According to DFT (r2SCAN), AgBr4Na3 (Pm-3m) (remark: without LO-TO splitting) has a highest zone-center phonon frequency of 163 cm⁻¹.
According to DFT (r2SCAN), Ga2Na2S3 (C2/m) (remark: without LO-TO splitting) has a highest zone-center phonon frequency of 364 cm⁻¹.
According to r2SCAN+rVV10, TlGaSe2 (I4/mcm) (remark: without LO-TO splitting) has a highest zone-center phonon frequency of 276 cm⁻¹.
At the DFT (r2SCAN) level, Cl4SrTl2 (I4/mmm) (remark: without LO-TO splitting) shows a highest zone-center phonon frequency of 193 cm⁻¹.